Computed values

Task: estimate the DFT (r2SCAN) result for the recoil ejection of GeH from the surface of (2×1)-reconstructed germanium (100) surface with one hydrogen atom bonded to each dimer atom (kick 25° from the outward normal at a random open azimuth to the group GeH as a whole, which has 3 Ge-Ge bonds to the surface and whose Ge lies 1.45 Å below the highest atom, 1.28 nm² cell at 0 K) (remark: on a coarse k-mesh that may miss the band edges).
Answer: calculated band gap of the slab (before the kick) 1.39 eV